Simulation summary

Formula; Case; Theory; Remark; Result
PtSb (10-10) deposited on Li2O (111); -; r2SCAN+rVV10; -; "shortest nearest-neighbour distance across the interface 2.13 Å; interface dipole (ID) 1.92 eV"
Mg (0001) bonded to Ta-terminated TaB2 (0001); -; r2SCAN+rVV10; -; "reversible work per unit area to separate the interface into two free surfaces 3.08 J/m²; adhesion work (no more than twice the surface energy of the metal) 1.33 J/m²; Young contact angle θY 0 deg; interface distance d_int 2.43 Å"
GaP (110) covered by Ti3Pd5; -; r2SCAN with HSE06 band edges; this method failed its lab check; "barrier height ΦBn 1.20 eV; barrier height ΦBp 1.03 eV"
P-6m2 WC(10-11) on R-3m La2GeI2(0001); -; r2SCAN+rVV10 with HSE06 band edges; this method failed a lab check: a barrier's change between two metals on one substrate; "barrier height ΦBn -0.08 eV; barrier height ΦBp 0.71 eV"
substitutional Al on the Ge site at the GaAs/Ge(110) interface; 1.46×10¹⁴ per cm²; HSE06; -; dopant segregation energy (interface minus Ge bulk) -0.21 eV
PbTiO3/KTaO3 heterostructure grown on PbTiO3(001); -; a dielectric-dependent hybrid with spin–orbit coupling; -; "ΔEv (first layer relative to the second layer) 1.245 eV; calculated band gap Eg of the first layer 2.467 eV; calculated band gap Eg of the second layer 3.826 eV"
monolayer MoSe2 on Ta(100); -; r2SCAN+rVV10; the sheet didn't stay whole; "unrelaxed work of separation W_sep 3.167 J/m²; vertical distance between the monolayer and the surface 2.065 Å; WF of the contact 3.940 eV; change in vacuum level upon adsorption of the 2D material 0.603 eV"
TiO2 (101) (I41/amd) deposited on La2Hf2O7 (110); -; r2SCAN+rVV10; -; "work per unit area to separate the interface into two free surfaces 1.15 J/m²; shortest nearest-neighbour distance across the interface 1.86 Å; interface dipole (ID) 1.66 eV"
Ta3N5 (001) covered by CsAgO (101); -; r2SCAN+rVV10 with HSE06 band edges; -; "ΔEv (film relative to the substrate) -0.43 eV; ΔEc (film relative to the substrate) 0.07 eV"
Co (0001) bonded to Ta2O5 (100); -; r2SCAN+rVV10; -; interface distance d_int 1.64 Å
4H-SiC–a-Ta0.6Al0.4O2.1 interface; -; dielectric-dependent PBE0; a learned potential made the glass; calculated gate dielectric bandgap 6.367 eV
BaSrTi2O6 (100) [perovskite (110)] covered by CdTe (110); -; r2SCAN+rVV10 with HSE06 band edges; -; "ΔEv (film relative to the substrate) 2.32 eV; ΔEc (film relative to the substrate) 0.30 eV"